DFT results

Compound; Case; Theory; Remark; Initial-state O 1s binding-energy shift (relative to its element's mean in the defect-free film) [eV]; Initial-state O 1s binding-energy shift (relative to the same atom without the defect) [eV]
a-In–Ga–Zn–O with cation ratio In:Ga:Zn = 2:1:2; "O atom (bonded to 2 In and 1 Ga; 3.50 Å from the defect) at an O vacancy (charge 0; the missing O was bonded to 1 In, 1 Ga and 1 Zn; nearest metals Ga at 1.6 Å, In at 1.6 Å, Zn at 2.0 Å, In at 3.3 Å and Zn at 3.4 Å)"; r2SCAN; "not checked against measurements; a learned potential made the glass; with the core hole its sign may differ"; -0.22; 0.03
amorphous Ga-Zn oxide (Ga:Zn = 1:5); "O atom (bonded to 1 Ga and 3 Zn; 3.56 Å from the defect) at interstitial H (charge +1; as a hydroxyl; nearest metals Zn at 2.3 Å, Zn at 2.3 Å, Zn at 2.4 Å, Zn at 2.6 Å and Zn at 2.9 Å)"; r2SCAN; "not checked against measurements; a learned potential made the glass; without the cell's charged background, about 0.2 eV higher per unit of positive charge; with the core hole its sign may differ"; 0.45; 0.15
a-In–Ga–Zn–O with cation ratio In:Ga:Zn = 1:3:2; "O atom (bonded to 2 Ga and 1 Zn; 2.94 Å from the defect) at an O vacancy with one H 3.9 Å away (charge -1; as H on metal; the missing O was bonded to 2 Ga and 1 Zn; the metals nearest to the vacant site are Zn at 1.2 Å, Ga at 1.8 Å, Ga at 2.2 Å, Zn at 3.1 Å and Zn at 3.6 Å)"; r2SCAN; "not checked against measurements; a learned potential made the glass; metals trap two of the electrons, and in HSE06 such forms are almost never as stable as charge +1; includes a lasting rearrangement of the glass; without the cell's charged background, about 0.2 eV higher per unit of positive charge; with the core hole its sign may differ"; -0.37; -0.23
a-InGaZnO4 cooled at a rate of 270 × 10¹² K/s; "O atom (bonded to 2 In, 1 Ga and 1 Zn; 3.04 Å from the defect) at an O vacancy with one H 4.0 Å away (charge -1; as H on metal; the missing O was bonded to 2 In and 1 Ga; the metals nearest to the vacant site are Zn at 1.7 Å, In at 2.0 Å, In at 2.5 Å, Zn at 3.0 Å and Ga at 3.5 Å)"; r2SCAN; "not checked against measurements; a learned potential made the glass; it may ionize in a larger cell; metals trap two of the electrons, and in HSE06 such forms are almost never as stable as charge +1; without the cell's charged background, about 0.2 eV higher per unit of positive charge; with the core hole its sign may differ"; -0.03; -0.17
a-In-Ga-O (cation ratio In:Ga = 1:2); "O atom (bonded to 2 In and 1 Ga; 2.61 Å from the defect) at an O vacancy holding two H (charge +2; as one H on metal and a hydroxyl; the missing O was bonded to 2 Ga; nearest metals Ga at 1.8 Å, Ga at 2.0 Å, Ga at 2.7 Å, In at 3.3 Å and In at 3.5 Å)"; r2SCAN; "not checked against measurements; a learned potential made the glass; without the cell's charged background, about 0.2 eV higher per unit of positive charge; with the core hole its sign may differ"; 0.00; 0.34
amorphous In-Ga oxide (In:Ga = 1:1); "O atom (neighbours Ga at 1.88 Å (which has 4 O), In at 2.10 Å (6 O), In at 2.13 Å (4 O); 3.15 Å from the defect) at an O vacancy holding one H (charge -1; as H on metal; the missing O was bonded to 2 In and 2 Ga; nearest metals Ga at 2.3 Å, In at 2.3 Å, Ga at 2.5 Å, In at 2.7 Å and Ga at 2.8 Å)"; r2SCAN; "not checked against measurements; a learned potential made the glass; it may ionize in a larger cell; metals trap two of the electrons, and in HSE06 such forms are almost never as stable as charge +1; without the cell's charged background, about 0.2 eV higher per unit of positive charge; with the core hole its sign may differ"; -0.70; -0.49
a-In-Zn-O (cation ratio In:Zn = 1:1); "O atom (bonded to 2 In and 1 Zn; 1.82 Å from the defect) at interstitial H (charge -1; as a hydroxyl; nearest metals Zn at 2.5 Å, Zn at 2.6 Å, Zn at 2.7 Å, In at 2.9 Å and Zn at 3.2 Å)"; r2SCAN; "not checked against measurements; a learned potential made the glass; it may ionize in a larger cell; metals trap two of the electrons, and in HSE06 such forms are almost never as stable as charge +1; without the cell's charged background, about 0.2 eV higher per unit of positive charge; with the core hole its sign may differ"; 0.14; 0.06
a-In-Ga-O (cation ratio In:Ga = 2:1); "O atom (of a hydroxyl; neighbours In at 2.24 Å (which has 5 O), In at 2.29 Å (6 O), In at 2.37 Å (6 O); H at 0.982 Å; 0.98 Å from the defect) at interstitial H (charge -1; as a hydroxyl; nearest metals In at 2.4 Å, In at 2.5 Å, In at 2.5 Å, In at 2.9 Å and Ga at 3.2 Å)"; r2SCAN; "not checked against measurements; a learned potential made the glass; it may ionize in a larger cell; metals trap two of the electrons, and in HSE06 such forms are almost never as stable as charge +1; includes a lasting rearrangement of the glass; without the cell's charged background, about 0.2 eV higher per unit of positive charge; with the core hole its sign may differ"; 0.29; 0.08
a-In–Ga–Zn–O with cation ratio In:Ga:Zn = 3:2:1; "O atom (bonded to 1 In and 2 Ga; 2.87 Å from the defect) at an O vacancy holding one H (charge -1; as H on metal; the missing O was bonded to 2 In and 2 Ga; nearest metals Ga at 1.6 Å, Ga at 1.7 Å, In at 2.5 Å, In at 2.9 Å and In at 3.5 Å)"; r2SCAN; "not checked against measurements; a learned potential made the glass; metals trap two of the electrons, and in HSE06 such forms are almost never as stable as charge +1; includes a lasting rearrangement of the glass; without the cell's charged background, about 0.2 eV higher per unit of positive charge; with the core hole its sign may differ"; 0.15; -0.11
a-In–Ga–Zn–O with cation ratio In:Ga:Zn = 1:3:6; "O atom (bonded to 1 Ga and 3 Zn; 3.12 Å from the defect) at an O vacancy holding two H (charge +2; as one H on metal and a hydroxyl; the missing O was bonded to 4 Zn; nearest metals Zn at 1.8 Å, Zn at 2.1 Å, Zn at 2.7 Å, Zn at 2.9 Å and Ga at 3.5 Å)"; r2SCAN; "not checked against measurements; a learned potential made the glass; without the cell's charged background, about 0.2 eV higher per unit of positive charge; with the core hole its sign may differ"; 0.46; 0.06
a-In–Ga–Zn–O with cation ratio In:Ga:Zn = 1:4:1; "O atom (bonded to 2 Ga and 1 Zn; to 2 Ga and 2 Zn without the defect; 2.62 Å from the defect) at an O vacancy holding one H (charge -1; as H on metal; the missing O was bonded to 1 In, 1 Ga and 2 Zn; nearest metals Zn at 1.9 Å, Zn at 2.0 Å, Ga at 2.2 Å, In at 2.2 Å and Ga at 3.4 Å)"; r2SCAN; "not checked against measurements; a learned potential made the glass; metals trap two of the electrons, and in HSE06 such forms are almost never as stable as charge +1; includes a lasting rearrangement of the glass; without the cell's charged background, about 0.2 eV higher per unit of positive charge; with the core hole its sign may differ"; -0.14; 0.11
a-In-Zn-O (cation ratio In:Zn = 2:1); "O atom (bonded to 1 In and 3 Zn; 3.18 Å from the defect) at interstitial H (charge -1; as a hydroxyl; nearest metals Zn at 2.4 Å, In at 2.8 Å, In at 2.9 Å, In at 3.0 Å and In at 3.1 Å)"; r2SCAN; "not checked against measurements; a learned potential made the glass; metals trap two of the electrons, and in HSE06 such forms are almost never as stable as charge +1; without the cell's charged background, about 0.2 eV higher per unit of positive charge; with the core hole its sign may differ"; 0.25; 0.09
a-Ga-Zn-O (cation ratio Ga:Zn = 1:2); "O atom (bonded to 4 Zn; 3.76 Å from the defect) at interstitial H (charge -1; as H on metal; nearest metals Zn at 1.7 Å, Ga at 1.7 Å, Zn at 2.7 Å, Zn at 3.0 Å and Zn at 3.1 Å)"; r2SCAN; "not checked against measurements; a learned potential made the glass; usually not the lowest form at this charge; without the cell's charged background, about 0.2 eV higher per unit of positive charge; with the core hole its sign may differ"; 0.60; 0.25
a-In-Ga-O (cation ratio In:Ga = 3:1); "O atom (bonded to 3 In and 1 Ga; 3.40 Å from the defect) at interstitial H (charge -1; as H on metal; nearest metals In at 1.8 Å, In at 1.9 Å, Ga at 2.8 Å, In at 3.1 Å and In at 3.4 Å)"; r2SCAN; "not checked against measurements; a learned potential made the glass; usually not the lowest form at this charge; without the cell's charged background, about 0.2 eV higher per unit of positive charge; with the core hole its sign may differ"; 0.35; -0.02
a-In–Ga–Zn–O with cation ratio In:Ga:Zn = 10:1:1; "O atom (bonded to 2 In and 1 Ga; 3.47 Å from the defect) at interstitial H (charge -1; as H on metal; nearest metals In at 1.8 Å, Zn at 2.7 Å, In at 2.9 Å, In at 3.3 Å and Ga at 3.3 Å)"; r2SCAN; "not checked against measurements; a learned potential made the glass; the structure isn't a minimum in HSE06; usually not the lowest form at this charge; without the cell's charged background, about 0.2 eV higher per unit of positive charge; with the core hole its sign may differ"; -0.10; -0.08
a-In–Ga–Zn–O with cation ratio In:Ga:Zn = 1:2:1; "O atom (bonded to 1 In and 2 Ga; 3.18 Å from the defect) at an O vacancy with one H 2.4 Å away (charge -1; as H on metal; the missing O was bonded to 3 Ga; the metals nearest to the vacant site are Ga at 1.4 Å, Zn at 2.0 Å, Ga at 2.3 Å, Zn at 3.0 Å and Ga at 3.2 Å)"; r2SCAN; "not checked against measurements; a learned potential made the glass; metals trap two of the electrons, and in HSE06 such forms are almost never as stable as charge +1; without the cell's charged background, about 0.2 eV higher per unit of positive charge; with the core hole its sign may differ"; -0.54; -0.29